{"formula": "Si", "case": "Au_i", "xc": "r2SCAN with HSE06 band edges", "remark": "a lower state may be missing", "highest stable charge state [e]": 1, "lowest stable charge state q [e]": 0.00}
{"formula": "Mo(110) (clean surface)", "case": "reaction Mo(CO)6 → Mo(CO)5* + CO* at a full inhibitor layer of 2,2,6,6-tetramethyl-3,5-heptanedione (enol) (bound by Hthd → C11H19O2* + ½ H2; 1.3 per nm²), less one molecule per cell,, 1.54 nm² surface unit cell, gas-phase pressure of 10 Pa", "xc": "transition-state theory on optB88-vdW//r2SCAN+rVV10", "remark": "not checked against measurements; from a constrained structure, not a true saddle; with estimated vibrations", "base-10 logarithm of the unimolecular rate constant from the adsorbed state in s⁻¹ at 250 °C": 12.1}
{"formula": "a-InGaZnO4 cooled at a rate of 270 × 10¹² K/s", "case": "In atom (with a share of the trapped electrons; neighbours O at 2.11, 2.15, 2.17 and 2.18 Å; nearest metal Ga at 3.03 Å; 1.98 Å from the defect) at an O vacancy (charge 0; the missing O was bonded to 2 In and 1 Ga; nearest metals Ga at 1.7 Å, In at 2.0 Å, In at 2.5 Å, Zn at 2.9 Å and In at 3.0 Å)", "xc": "DFT (r2SCAN)", "remark": "a learned potential made the glass", "change in s-orbital occupation in the atomic sphere relative to the same atom in the defect-free structure": 0.07}
{"formula": "reaction Rh(acac)(CO)2* → Rh(acac)(CO)* + CO* on Rh(111) precovered with 5.1 H per nm²", "case": "1.57 nm² cell, acac: acetylacetonate", "xc": "harmonic transition-state theory on optB88-vdW//rev-vdW-DF2", "remark": "the same calculation in rev-vdW-DF2 missed its lab check on clean surfaces' barriers; may be too fast, as any rise to the separated fragments isn't counted", "log10(kf/s⁻¹) at 200 °C": 10.1, "log10(kf/s⁻¹) at 300 °C": 10.6, "log10(kf/s⁻¹) at 400 °C": 11.0, "log10 of the reactive sticking coefficient at 300 °C, neglecting site blocking by the layer": 0.0}
{"formula": "Cu", "sg": "Fm-3m", "case": "Se on Cu's site at the top of the slip by 1/6[11-2] on (111)", "xc": "DFT (r2SCAN)", "remark": "not checked against measurements", "segregation energy at the site closest to the fault plane (negative = bound) [eV]": -0.188, "Δγ per 1% of sites (dilute random solution estimate) [mJ/m²]": -11.4}
{"formula": "monoclinic HfO2", "case": "Si_Hf-O_i, charge -1, spin 1/2, about C1 symmetry, nucleus: O with 3 Hf at 2.09 to 2.15 Å, 4.45 Å from the atom with the most spin", "xc": "DD-PBE0 on HSE06 geometries", "remark": "this charge is never the stable one", "¹⁷O isotropic hyperfine coupling constant [MHz]": -7.24, "axial component of the ¹⁷O hyperfine tensor, (A∥ − A_iso)/2 [MHz]": -2.65, "¹⁷O quadrupole coupling constant [MHz]": 1.04, "site spin magnetisation (Voronoi-cell integration) [electrons]": 0.015}
{"formula": "monoclinic ZrO2", "case": "vacancy-mediated Ge diffusion on the Zr sublattice, path: the lowest for long-range travel along one line, charge -4", "xc": "DFT-PBEsol", "remark": "a rival form or path lies close; not checked against measurements", "minimum eigenvalue of ΔPij = Pij(saddle) − ⟨Pij(ground state)⟩, averaged over orientations, P being the elastic dipole tensor (positive for expansion) [eV]": -14.8, "middle eigenvalue of ΔP = P_saddle − ⟨P_ground state⟩, with ⟨ ⟩ the average over orientations (positive for lattice expansion) [eV]": -10.7, "largest principal value of the saddle-point elastic dipole tensor relative to the orientationally averaged ground-state dipole tensor (positive for lattice expansion) [eV]": 6.6}
{"formula": "bare Ru(0001)", "case": "reaction Mo(PhEt)2 → C16H19Mo* + H* (by C-H scission; Mo(PhEt)2 = bis(ethylbenzene)molybdenum), 1.01 nm² cell, gas at 10 Pa", "xc": "transition-state theory on r2SCAN+rVV10", "remark": "this method missed its lab check on sticking probabilities; crowded by its periodic images; the adsorbed molecule has a nearly broken bond", "activation energy for reaction out of the adsorbed state from the Arrhenius equation at 250 °C [eV]": 0.31, "log10 of the pre-exponential factor for the reaction from the adsorbed state in s⁻¹ at 250 °C": 14.3, "base-10 logarithm of the unimolecular rate constant from the adsorbed state in s⁻¹ at 250 °C": 11.4}
{"formula": "an isolated pair of neutral Be and Se atoms", "case": "lowest electronic state found, head-on collision, by centre-of-mass energy", "xc": "scalar-relativistic PBE0", "remark": "not checked against measurements", "apsis of the collision at 1000 eV [Å]": 0.3188, "apsis of the collision at 3000 eV [Å]": 0.1903}
{"formula": "perovskite-type SrTiO3", "case": "(111) film at +1% biaxial strain, space group Cc, pseudocubic axes a ≤ b ≤ c, single domain at 0 K and fixed strain", "xc": "DFT (LDA)", "remark": "the same calculation in r2SCAN+rVV10 missed its lab check; functionals disagree on how polar it is; seems to include a switch that may be irreversible; the cell is polar, so this may be a frozen ferroelectric's response; omits the quantum motion that keeps real SrTiO3 non-polar", "ΔD/(ε0 ΔE) normal to the film between E = ±1 MV/cm": 297, "through-thickness polarization induced by a 1 MV/cm field (polarity with the weaker response) [μC/cm²]": 21.96, "stored energy density at an out-of-plane field of 1 MV/cm in the stiffer direction [J/cm³]": 5.38}
{"formula": "a-Si3N4 slab terminated by NH2 (4.3 nm⁻²) and NH (4.3 nm⁻²)", "case": "benzotriazole adsorbed, 1.16 nm² surface unit cell", "xc": "transition-state theory on HSE06-D3(BJ)//r2SCAN+rVV10", "remark": "not checked against measurements; one patch of a glass that a learned potential made; the slab has a lower form", "Arrhenius activation energy for molecular desorption (250 °C) [eV]": 1.06, "log10 of the rate coefficient for molecular desorption in s⁻¹ at 150 °C": 4.5, "log10 of the rate coefficient for molecular desorption in s⁻¹ at 250 °C": 7.0, "log10 of the rate coefficient for molecular desorption in s⁻¹ at 350 °C": 8.6, "log10 of the rate coefficient for molecular desorption in s⁻¹ at 450 °C": 9.7}
{"formula": "CH4 adsorbed on bare rutile TiO2(110)", "case": "coverage 0.87 per nm², intact", "xc": "r2SCAN+rVV10", "shortest C-Ti bond length between adsorbate and surface [Å]": 3.02, "largest C-H bond length change upon adsorption [Å]": 0.005}
{"formula": "Ga2O3 with an amorphous structure", "case": "O atom (bonded to 4 Ga; 2.89 Å from the defect) at an O vacancy holding two H (charge 0; as two H on metals; the missing O was bonded to 3 Ga; nearest metals Ga at 1.6 Å, Ga at 1.8 Å, Ga at 2.7 Å, Ga at 2.8 Å and Ga at 3.4 Å)", "xc": "DFT (r2SCAN)", "remark": "such values missed their lab check; a learned potential made the glass", "¹⁷O QCC (C_Q) [MHz]": -1.62, "quadrupolar asymmetry": 0.41}
{"formula": "Si–C bond cleavage in Si(CH2SiH3)2F-CH2SiH3 (SiC or SiCO cluster model) via acid hydrolysis with H3O⁺ in water", "case": "3 extra explicit H2O, [etchant] = 1 M, direct route, no adduct", "xc": "LC-ωPBE-D3(BJ)/SMD//B3LYP-D4", "remark": "this method missed its lab check; probably too high, as the hydronium must stay beside the bond", "ΔG of the reactant complex vs. separated reactants (25 °C) [kJ/mol]": 43.8, "Gibbs energy of the first transition state relative to the separated reactants (2 H transfers, 25 °C) [kJ/mol]": 171.1, "G(intermediate) − G(separated reactants) with the bond still intact at 25 °C [kJ/mol]": 164.7, "Gibbs free energy change from the separated reactants to the product complex at 25 °C [kJ/mol]": -38.8}
{"formula": "α-quartz SiO2", "case": "Re_Si", "xc": "r2SCAN with HSE06 band edges", "remark": "a charge may not be stable; a further charge may be stable", "lowest stable charge state q [e]": -3}
{"formula": "phosphorus-doped oxide (PSG) with 1 P per 8 Si (Si32P4O74 cell)", "case": "reaction P-O + H2O → P-OH + H-O of one molecule with one P-O bond, at one 1.56 Å bond between the attacked P (bonded to 4 O) and the leaving O (bonded to 1 P and 1 Si, bond angle 153°), selected for its low transition state", "xc": "PBE0-D3(BJ) on r2SCAN+rVV10 geometries", "remark": "the same calculation in r2SCAN+rVV10 missed its lab check on reaction energies; the glass is a bond-switching model", "ΔE_rxn (vs. free molecule + empty glass, negative = favourable) [eV]": -0.09}
{"formula": "amorphous In-Ga-Zn oxide (In:Ga:Zn = 4:1:1)", "case": "O atom (bonded to 4 In; 3.96 Å from the defect) at an O vacancy holding one H (charge -1; as H on metal; the missing O was bonded to 4 In; nearest metals Ga at 1.7 Å, In at 1.7 Å, In at 1.8 Å, In at 3.2 Å and Zn at 3.6 Å)", "xc": "DFT (r2SCAN)", "remark": "not checked against measurements; a learned potential made the glass; it may ionize in a larger cell; metals trap two of the electrons, and in HSE06 such forms are almost never as stable as charge +1; without the cell's charged background, about 0.2 eV higher per unit of positive charge; with the core hole its sign may differ", "initial-state ΔBE(O 1s) vs. the O mean in the defect-free film [eV]": -0.01, "change in the atom's initial-state O 1s binding energy on introducing the defect [eV]": 0.08}
{"formula": "production of NH2⁻ plus Ti(NH2)3 by dissociative attachment of a free electron to vapor-phase Ti(NH2)4", "xc": "ωB97M-V//ωB97X-D3(BJ)", "remark": "not checked against measurements", "minimum energy thermochemically required for the reaction at 0 K [eV]": 2.85}
{"formula": "reaction cyclo[C(CH2CH3)(SiI3)CHCHCHCH]* → cyclo[C(CH2CH3)(SiI2)CHCHCHCH]* + I* on Si-terminated NiSi2(111)", "xc": "harmonic transition-state theory on RPBE//rev-vdW-DF2", "remark": "the barrier may be too low, as DFT didn't follow the whole path", "log10 of the reverse rate constant in s⁻¹ at 300 °C, per site at unit coverages": -2.1, "reactive sticking coefficient at 300 °C (log10)": -19.8}
{"formula": "Cu_2 cluster on the bare (0001) surface of θ-TaN with Ta as the outermost layer", "case": "lowest-energy isomer identified, without surface reaction", "xc": "r2SCAN+rVV10", "remark": "this method missed its lab check; the program warned about an electronic state; the slab's magnetism may be an artefact", "energy released per atom when isolated adatoms aggregate into the cluster (positive if exothermic) [eV]": 0.05, "energy required to detach a single atom from the cluster onto the bare surface as an isolated adatom [eV]": 0.09, "formation energy per atom with respect to bulk metal [eV]": -0.08, "energy released per atom on forming the adsorbed cluster from free gas-phase atoms (positive if exothermic) [eV]": 4.22}
{"formula": "TiAl", "sg": "P4/mmm", "case": "interstitial S, most stable site, S next to 4 Ti and 2 Al, S taken from H2S with release of H2", "xc": "PBEsol on rescaled r2SCAN geometries", "remark": "not checked against measurements; run without spin, though r2SCAN would give the crystal moments", "dissolution energy neglecting zero-point vibrations [eV]": 0.27, "zero-point-corrected dissolution energy (zero-point term from r²SCAN) [eV]": 0.21}
{"formula": "amorphous oxide of In and Zn in the atomic ratio 1:3", "case": "O atom (bonded to 1 In and 3 Zn; 3.42 Å from the defect) at an O vacancy (charge +2; the missing O was bonded to 2 In and 2 Zn; nearest metals In at 2.2 Å, Zn at 2.5 Å, Zn at 2.5 Å, In at 2.7 Å and In at 3.2 Å)", "xc": "DFT (r2SCAN)", "remark": "such values missed their lab check; a learned potential made the glass", "¹⁷O QCC (C_Q) [MHz]": 4.15, "quadrupolar asymmetry": 0.26}
{"formula": "tungstenite (WS2)", "sg": "No. 194", "case": "Sn_W, growth conditions chosen to minimise the dopant's formation energy, chemical potentials of -0.52 eV (Sn) and -1.7 eV (W) referenced to the elements", "xc": "r2SCAN+rVV10 with HSE06 band edges", "remark": "not checked against measurements", "formation energy in the -1 charge state with the Fermi level at the valence band maximum [eV]": 4.53, "formation energy in the -2 charge state with the Fermi level at the valence band maximum [eV]": 5.59, "midgap formation energy [eV]": 3.74}
{"formula": "amorphous In-Ga-Zn oxide (In:Ga:Zn = 3:1:2)", "case": "Ga atom (bonded to 4 O; to 5 O without the defect; 3.35 Å from the defect) at interstitial H (charge -1; as H on metal; nearest metals Zn at 1.7 Å, Zn at 1.7 Å, In at 3.0 Å, In at 3.2 Å and Ga at 3.3 Å)", "xc": "HSE06 on r2SCAN geometries", "remark": "such values missed their lab check; a learned potential made the glass; the structure isn't a minimum in HSE06; usually not the lowest form at this charge; includes a lasting rearrangement of the glass", "NQCC C_Q for Ga-71 [MHz]": -13.8}
{"formula": "Si(001)-(2×1) with all other surface sites capped by Cl", "case": "reaction Cl* + H* → HCl(g) (recombinative desorption) at the two atoms of one dimer (Si-Cl and Ge-H), surface cell area 2.36 nm²", "xc": "r2SCAN+rVV10", "remark": "this method missed its lab check on barriers", "activation energy barrier (Ea) [eV]": 2.17, "Eb,rev referenced to the adsorbed products [eV]": 0.15, "maximum uphill energy along the full pathway through desorption, from any state to any later one [eV]": 2.65}
{"formula": "adlayer of dmap on Al-terminated θ-CuAl2(001)", "case": "1.83 nm² cell, dmap: 1-dimethylamino-2-propoxide", "xc": "rev-vdW-DF2", "remark": "the surface itself rearranges; at best metastable in rev-vdW-DF2; may be far too high, as forms that rebuild the surface were set aside", "Φ(θ = 5.5 nm⁻²) [eV]": 3.13, "mean Bader charge per adsorbate at 5.5 per nm² [e]": -0.96}
{"formula": "OH-terminated amorphous Al2O3 (7.2 OH nm⁻²)", "case": "band of the antisymmetric C-H stretch of CH3 bonded to Si (6 modes per cell) at the reacting site after the step O-H* + SiMe3(NMe2) → O-SiMe3* + HNMe2, 1.1 nm² supercell", "xc": "rev-vdW-DF2", "remark": "one small patch, and a learned potential made the glass; the product may have lower forms", "mean internuclear distance r of the bonds taking part in the stretch [Å]": 1.103}
{"formula": "Ir", "sg": "No. 225", "case": "W_Ir", "xc": "DFT (r2SCAN)", "remark": "not checked against measurements", "solution energy of W relative to bulk W [eV]": -1.30}
{"formula": "gas-phase reaction In(mmp) → In + mmp", "case": "mmp: 1-methoxy-2-methyl-2-propoxo", "xc": "a collision-limit estimate on ωB97M(2)//PBE0-D3(BJ)", "remark": "not checked against measurements; spin-orbit coupling is treated only roughly", "upper-limit estimate of log10(k∞ / s⁻¹) at T = 200 °C": -24.7, "upper-limit estimate of log10(k∞ / s⁻¹) at T = 300 °C": -17.5, "upper-limit estimate of log10(k∞ / s⁻¹) at T = 400 °C": -12.4}
{"formula": "dissociation of adsorbed cyclo[CH2CH2CH2CH2CH2] into cyclo[CH2CH2CH2CH2CH]* and H* on Hf/N-terminated HfN(100)", "xc": "r2SCAN+rVV10//rev-vdW-DF2", "remark": "not checked against measurements; the program warned about an electronic state", "reaction energy for separately adsorbed reactants and products [eV]": -0.55}
{"formula": "elementary step TaCl5* + AlI3* → AlClI3* + TaCl4* on Al-terminated Al3Ta(110)", "xc": "RPBE//rev-vdW-DF2", "remark": "this method puts whole depositions too far uphill; a bond is so stretched that an adsorbate may be little more than its pieces; the program warned about an electronic state", "reaction energy for separately adsorbed reactants and products [eV]": -0.18}
{"formula": "GaN", "sg": "No. 186", "case": "I1-type BSF on (0001), 3% out-of-plane compression, with work against the resulting constant stress counted in the energy", "xc": "LDA on r2SCAN geometries", "remark": "not checked against measurements", "fault energy per unit area [mJ/m²]": 23.5}